DFT results

When a surface Ru atom (bonded to H and 9 Ru, and to C of the adsorbate; level with the adsorbate-free surface's top heavy atom; one of 3 alike) beside reacted (benzene)(1,3-cyclohexadiene)ruthenium (split into C12H13Ru (on Ru) and H (on Ru)) on uncovered (0001) face of ruthenium (coverage 0.99 per nm²) is calculated with r²SCAN on r²SCAN+rVV10 geometries (remark: other products may be lower), the ground-state Bader charge of Ru is 0.02 e and the Bader charge of Ru with the core hole (hole charge included) is -0.26 e.